PBEsol gives cubic Ni3PdIn8 (No. 221) a mean atomic volume of 19.8 Å³ per atom.